With DFT-r2SCAN, we obtain for monoclinic C4NbZr3 (No. 12) a bulk elastic modulus of 251 GPa.